We ran LC-ωPBE-D3(BJ)/SMD//B3LYP-D4 on the aqueous cleavage of the Nb-N bond of NbO(OH)2-NHNbO(OH)2 (a cluster model of the oxidised surface of a nitride of Nb) by water (3 further explicit waters, in pure water, hydrolysis) (remark: this method missed its lab check; the metal has fewer neighbors than in many solids, so may react far more easily than its film; the metal may hold too few waters; ωB97M-V's barriers on metals are below measured ones; forms with a further bridge, which can be much lower, were left out) and found that its maximum Gibbs energy rise from the reactants or any minimum to a later transition state at 25 °C is 33.0 kJ/mol and its log10 of the per-bond transition state theory rate in s⁻¹ at 25 °C in pure H2O is 7.0.

We ran HSE06 on r2SCAN+rVV10 geometries on a free-standing (010) slab of monoclinic (P21/c) Hf0.5Zr0.5O2 with 6 cation layers (layered Hf/Zr ordering, 4 adsorbed H2O per face, 27 Å² surface cell) (remark: not checked against measurements; some molecules are loosely bound and turn easily; sensitive to the arrangement of H; the k-mesh can miss a band edge) and found that its ionization energy of the surface with the higher vacuum level is 7.67 eV, its ionisation energy I measured to the lower of the slab's two vacuum levels is 6.45 eV, its electron affinity (EA) at the higher-vacuum-level face is 2.16 eV, its EA (lower-vacuum-level face) is 0.94 eV and its calculated E_gap (counting any surface states) is 5.51 eV.

We ran PBE0-D3(BJ)/SMD//B3LYP-D4 on the rupture of the Zr–N bond of Zr(OH)3-NHZr(OH)3 (a molecular model of the oxidised surface of zirconium nitride) by the OH⁻ anion in water (explicit solvation by 3 extra waters, 1 molar etchant, hydrolytic mechanism) (remark: this method missed its lab check; rough, as its top isn't a saddle; the metal has fewer neighbors than in many solids, so may react far more easily than its film; the metal may hold too few waters; ωB97M-V's barriers on metals are below measured ones; forms with a further bridge, which can be much lower, were left out) and found that its maximum Gibbs energy rise from the reactants or any minimum to a later transition state at 25 °C is 39.6 kJ/mol and its log10 of the per-bond transition state theory rate in s⁻¹ at 25 °C in 1 M etchant is 5.9.

When SiMe3Cl adsorbed on α-cristobalite SiO2(101) with 2.4 OSiMe3 and 2.4 OH per nm² (undissociated, 0.61 molecules/nm²) is calculated with r2SCAN+rVV10 (remark: one of several forms of this termination), the d_min(Cl_ads···H_surf), nonbonded is 2.81 Å and the maximum adsorption-induced Si–Cl bond length change is 0.014 Å.

We ran DFT (r2SCAN) on B2 ScAl (space group Pm-3m) (remark: not checked against measurements) and found that its A_FS (sum of spin-up and spin-down) is 15.5 Å⁻², its v_F (Fermi-surface average) is 5.40 ×10⁵ m/s and its density of states at the Fermi level is 0.357 states/(eV atom).

When a lone Al ad-atom on Ti(0001) is calculated with transition-state theory on r2SCAN+rVV10 with PBEsol's prefactor (remark: this method missed its lab check on barriers; only a scale, as the barrier is under 3 kT), the hopping rate per path in the easiest direction at 25 °C is 1.6e+12 s⁻¹, the hopping rate per path in the easiest direction at 100 °C is 1.9e+12 s⁻¹, the hopping rate per path in the easiest direction at 250 °C is 2.4e+12 s⁻¹ and the hopping rate per path in the easiest direction at 400 °C is 2.8e+12 s⁻¹.

When the gas-phase dissociation Ta(vinyl)F4⁺ → Ta(vinyl)F3 + F⁺ is calculated with ωB97M-V//ωB97X-D3(BJ) (remark: not checked against measurements), the D(0 K) is 13.72 eV.

We ran CCSD(T)//ωB97X-D3(BJ) on the gas-phase dissociative ionization e⁻ + Zn(OEt) → Zn + OEt⁺ (rearranged) + 2 e⁻ (remark: not checked against measurements) and found that its 0 K thermochemical threshold energy is 7.61 eV.

When the gas-phase ligand-exchange reaction YCl3 + BH3 → YHCl2 + BH2Cl is calculated with collision-limit rate theory on CCSD(T)//ωB97X-D3(BJ) (remark: not checked against measurements; no saddle was found, and the real rate may be far lower; the pair may be trapped as a complex), the upper limit to log₁₀ k at 100 °C (high-pressure limit, k in cm³ molecule⁻¹ s⁻¹) is -27.1, the upper limit to log₁₀ k at 200 °C (high-pressure limit, k in cm³ molecule⁻¹ s⁻¹) is -22.9, the upper limit to log₁₀ k at 300 °C (high-pressure limit, k in cm³ molecule⁻¹ s⁻¹) is -20.2 and the upper limit to log₁₀ k at 400 °C (high-pressure limit, k in cm³ molecule⁻¹ s⁻¹) is -18.3.

When Pt(MeCp)Me3 adsorbed on Si(100)-(2×1), with one F on each dimer atom (undissociated, 0.85 molecules/nm²) is calculated with r2SCAN+rVV10, the net Bader charge of the adsorbate is 0.08 e and the ΔE_vac on adsorption is -0.41 eV.

When an H atom (of a hydroxyl; nearest O at 0.966 and 2.43 Å; its O has Zn at 1.96 Å (which has 4 O), Zn at 2.10 Å (4 O), Zn at 2.20 Å (5 O)) at interstitial H (charge -1; as a hydroxyl; nearest metals Zn at 2.5 Å, Zn at 2.5 Å, Zn at 2.7 Å, Zn at 3.2 Å and Zn at 3.6 Å) in amorphous InGaZnO4 of low density (5.53 g/cm³) is calculated with DFT (r2SCAN) (remark: such values missed their lab check, which had only other elements; a learned potential made the glass; it may ionize in a larger cell; metals trap two of the electrons, and in HSE06 such forms are almost never as stable as charge +1; includes a lasting rearrangement of the glass), the ²H C_Q is 0.304 MHz and the EFG tensor asymmetry is 0.01.

When the reactant complex of the gas-phase abstraction Nb((CH3)3CN)(N(CH3)2)3 + H → Nb((CH3)3CN)(CH3NCH2)(N(CH3)2)2 + H2 (spin doublet) is calculated with PW6B95-D3(BJ)//ωB97X-D3(BJ) (remark: not checked against measurements), the enthalpy change from the free reactants at 298 K is -40.3 kJ/mol.

We ran transition-state theory on rev-vdW-DF2//r2SCAN+rVV10 on Mo(CO)6 adsorbed on a full inhibitor layer of CF3COOH (bound by CF3COOH → C2OF3* + O* + ½ H2; 3.4 per nm²) on clean W(110) surface (10 Pa gas pressure, 1.48 nm² cell) (remark: not checked against measurements; with estimated vibrations) and found that its log10 of the equilibrium fractional coverage by the intact molecule at 250 °C, ignoring reactions is -15.6.

When splitting of surface-bound AlH(acac) into AlH* and acac* at Mo(110) (acac: acetylacetonate) is calculated with RPBE//rev-vdW-DF2 (remark: this method puts whole depositions too far uphill), the reaction energy with each species adsorbed separately is 0.17 eV.

When the N_O defect in a-In-Zn-O (In/Zn = 5/1) (O site, originally CN = 3 with r(O–In) = 2.04, 2.11, 2.15 Å) is calculated with HISS (remark: a learned potential made the glass; not checked against measurements, and a related check on crystals missed; a single hole may be bound too weakly; one site in one model), the donor level (+1/0) below E_c is 1.61 eV, the acceptor level (0/-1) below E_c is 0.54 eV, the donor level (+1/0) above E_v is 1.03 eV and the acceptor level (0/-1) above E_v is 2.11 eV.

We ran HSE06 + Boltzmann transport with a constant mean free path on L12 Pt3Sn (space group Pm-3m) (r2SCAN structure) (remark: the same calculation in r2SCAN missed its lab check; the lattice has imaginary phonons at 295 K in one or more functionals; the mean Hall coefficient's sign depends on the scattering that is assumed) and found that its initial slope dρ_H/dB of the ordinary Hall resistivity at 295 K (negative if electron-like) is 4.05 ×10⁻¹⁰ m³/C.